Calculated properties

Formula	Space group	Theory	Rigidity modulus [GPa]	Modulus of elasticity [GPa]
BH4Na	Cc	DFT-PBE	5	13